First-principles data

formula  case  functional  remark  result
pyrrole adsorbed on amorphous Si2N2O with 1.7 NH2, 3.4 OH and 3.4 NH per nm²  not dissociated, surface concentration 0.85E14 cm-2  HSE06-D3//r²SCAN+rVV10  not checked against measurements; one small patch, and a learned potential made the glass; the surface is metastable, as it has a lower form  energy of adsorption, negative when adsorption is favorable -0.77 eV
AlH3(NMe3) adsorbed on hydroxylated α-Al2O3(0001), with 15.3 bridging OH per nm²  not dissociated, surface concentration 0.73E14 cm-2  HSE06-D3//r²SCAN+rVV10  not checked against measurements  energy of adsorption, negative when adsorption is favorable -1.27 eV
freestanding monolayer h-BN with adsorbed NO  not dissociated, surface concentration 0.74E14 cm-2  HSE06-D3//r²SCAN+rVV10  not checked against measurements  energy of adsorption, negative when adsorption is favorable -0.11 eV
MgCp2 adsorbed on Ge(100)-(2×1), with one H on each dimer atom  not dissociated, surface concentration 0.78E14 cm-2  rev-vdW-DF2//r²SCAN+rVV10  not checked against measurements  energy of adsorption, negative when adsorption is favorable -0.46 eV
MoOCl2 adsorbed on the Si-terminated Mo5Si3(110) surface  -  rev-vdW-DF2  this method missed its lab check  E_ad (negative = bound) -4.05 eV; ΔE_form (ref. Mo(s), HCl(g), H2O(g), H2(g)) -2.98 eV
SiH2(NHtBu)2 adsorbed on bare CoSi2(111), ending in a Si-Co-Si trilayer  not dissociated, surface concentration 0.91E14 cm-2  rev-vdW-DF2  not checked against measurements; at best metastable, as a reacted form is lower in r2SCAN+rVV10  energy of adsorption, negative when adsorption is favorable -0.92 eV
SiMe3Cl adsorbed on Si(100)-(2×1), with one Cl on each dimer atom  not dissociated, surface concentration 0.85E14 cm-2  RPBE-D3//r²SCAN+rVV10  not checked against measurements  energy of adsorption, negative when adsorption is favorable -0.29 eV
NiCp2 adsorbed on Ni/Si-terminated NiSi(010) (axes b < a < c)  -  optB88-vdW//rev-vdW-DF2  the same calculation in rev-vdW-DF2 missed its lab check  E_ad (negative = bound) -2.07 eV; E_f [reference phases: Ni(s), CH4(g), H2(g)] 10.80 eV
BH2N(C(CH3)(NCH3))(CH3) on Cu(111)  -  r²SCAN+rVV10//rev-vdW-DF2  the same calculation in rev-vdW-DF2 missed its lab check  E_ad (negative = bound) -1.73 eV; formation energy relative to BH3(g), NH3(g), CH4(g) and H2(g) 2.05 eV
EtCOOH adsorbed on bare Rh(111)  not dissociated, surface concentration 1.01E14 cm-2  r²SCAN+rVV10  this method missed its lab check  energy of adsorption, negative when adsorption is favorable -1.07 eV
HCl adsorbate on a bare α-MoO3(010) slab  not dissociated, surface concentration 0.77E14 cm-2  rev-vdW-DF2//r²SCAN+rVV10  not checked against measurements  energy of adsorption, negative when adsorption is favorable -0.14 eV
NH3 adsorbed on zinc-blende ZnS(110), with one H2S for each top Zn, a third of them split into SH and H  coverage 0.82 per nm², intact  ωB97M-V//r²SCAN+rVV10  not checked against measurements; the surface is metastable, as it has a lower form; at best metastable, as a reacted form is lower in r2SCAN+rVV10  energy of adsorption, negative when adsorption is favorable -0.38 eV
CH3 on hydroxylated anatase TiO2(001) with 4.7 terminal OH per nm²  not dissociated, surface concentration 0.78E14 cm-2  RPBE-D3//r²SCAN+rVV10  not checked against measurements; a self-trapped state could be lower; the gap nearly closes, so it's sensitive to the cell and method; the real surface's reconstruction is left out  energy of adsorption, negative when adsorption is favorable -1.32 eV
CO adsorbed on Ru(10-15) precovered with 14.8 O per nm²  1.35 nm² cell  r²SCAN+rVV10//rev-vdW-DF2  the same calculation in rev-vdW-DF2 missed its lab check on clean surfaces; the search may have missed a lower arrangement of the layer  E_ad (negative = bound) -1.48 eV; shift in adsorption energy vs. the clean surface (positive if weaker) 0.93 eV
SiH2(NMe2)2 adsorbed on α-cristobalite SiO2(101) with 2.4 OSiMe3 and 2.4 OH per nm²  coverage 0.61 per nm², intact  HSE06-D3//r²SCAN+rVV10  not checked against measurements; distant slab atoms move, so it may depend on the cell's size; one of several forms of this termination  energy of adsorption, negative when adsorption is favorable -0.68 eV
NH2 adsorbed on bare θ-TaN(0001), ending in Ta  not dissociated, surface concentration 1.12E14 cm-2  rev-vdW-DF2  the same calculation in r2SCAN+rVV10 missed its lab check; the surface is metastable, as it has a lower form; at best metastable, as a reacted form is lower in r2SCAN+rVV10  energy of adsorption, negative when adsorption is favorable -4.48 eV
SF6 adsorbate on β-phase Si3N4(0001) with 6.0 F and 6.0 NH per nm²  not dissociated, surface concentration 0.67E14 cm-2  ωB97M-V//r²SCAN+rVV10  not checked against measurements  energy of adsorption, negative when adsorption is favorable -0.30 eV
CO(ads) on O-precovered Mo(110) with an O areal density of 6.2 × 10^14 cm⁻²  cell cross-section 1.12 nm^2  RPBE//rev-vdW-DF2  the same calculation in rev-vdW-DF2 missed its lab check on clean surfaces  E_ad (negative = bound) -1.22 eV; shift in adsorption energy vs. the clean surface (positive if weaker) 0.23 eV
GeCl4 on unpassivated NiAl(110)  not dissociated, surface concentration 1.08E14 cm-2  rev-vdW-DF2  the same calculation in r2SCAN+rVV10 missed its lab check; at best metastable, as a reacted form is lower in r2SCAN+rVV10  energy of adsorption, negative when adsorption is favorable -0.38 eV
adsorbed SiH3OCH(CH3)2 on Si-terminated C54-TiSi2(111)  -  RPBE//rev-vdW-DF2  the same calculation in rev-vdW-DF2 missed its lab check  E_ad (negative = bound) 0.22 eV; formation energy relative to CH4(g), H2O(g), SiH4(g) and H2(g) 2.33 eV
RuCp2 adsorbed on Si0.5Ge0.5(100)-(2×1), with one Cl on each dimer atom  coverage 0.82 per nm², intact  RPBE-D3//r²SCAN+rVV10  not checked against measurements; the gap nearly closes, so it's sensitive to the cell and method; one random arrangement of the alloy  energy of adsorption, negative when adsorption is favorable -0.49 eV
SiHMe3 adsorbed on hydroxylated monoclinic HfO2(-111), with 2.3 terminal OH, 2.3 bridging OH and 2.3 H2O per nm²  not dissociated, surface concentration 0.76E14 cm-2  HSE06-D3//r²SCAN+rVV10  not checked against measurements  energy of adsorption, negative when adsorption is favorable -0.80 eV
surface-bound CO2 on aluminum-terminated θ-CuAl2(001)  -  r²SCAN+rVV10//rev-vdW-DF2  the same calculation in rev-vdW-DF2 missed its lab check  E_ad (negative = bound) -1.71 eV; energy of formation from H2O(g), CH4(g) and H2(g) 0.61 eV
atomic F adsorbed on Si-terminated MnP-type RhSi(011) (axes b < a < c)  -  RPBE//rev-vdW-DF2  the same calculation in rev-vdW-DF2 missed its lab check  E_ad (negative = bound) -5.09 eV; formation energy relative to HF(g) and H2(g) -1.41 eV
GaCl3 adsorbate on non-crystalline InGaZnO4 with an areal density of 6.9 OH groups per nm²  not dissociated, surface concentration 0.86E14 cm-2  r²SCAN+rVV10  not checked against measurements; one small patch, and a learned potential made the glass; counts from the monomer, though the vapour can be largely dimers; the surface is metastable, as it has a lower form; at best metastable, as a reacted form is lower in r2SCAN+rVV10  energy of adsorption, negative when adsorption is favorable -2.22 eV
CO adsorbed on Si-terminated PtSi(011) (axes b < a < c)  -  RPBE//rev-vdW-DF2  the same calculation in rev-vdW-DF2 missed its lab check  E_ad (negative = bound) -0.34 eV; energy of formation from CH4(g), H2O(g) and H2(g) 2.38 eV
atomic O adsorbed on bare InAs(110)  coverage 0.64 per nm²  r²SCAN+rVV10  this method missed its lab check; a bond of the surface opens  energy of adsorption, negative when adsorption is favorable -4.09 eV; adsorption energy per half O2 molecule consumed, free O2 as reference -1.26 eV
MeNH2 adsorbed on bare Co(0001)  not dissociated, surface concentration 1.19E14 cm-2  rev-vdW-DF2  the same calculation in r2SCAN+rVV10 missed its lab check  energy of adsorption, negative when adsorption is favorable -1.07 eV
HF on NH2/H-terminated GaN(10-10), one NH2 per top Ga and one H per top N  not dissociated, surface concentration 1.01E14 cm-2  r²SCAN+rVV10  not checked against measurements; at best metastable, as a reacted form is lower in r2SCAN+rVV10  energy of adsorption, negative when adsorption is favorable -0.65 eV
CH2CCH2(ads) on β-Mo2N(001) (Mo/N-term.)  -  RPBE//rev-vdW-DF2  the same calculation in rev-vdW-DF2 missed its lab check  E_ad (negative = bound) -1.79 eV; formation energy relative to CH4(g) and H2(g) 3.05 eV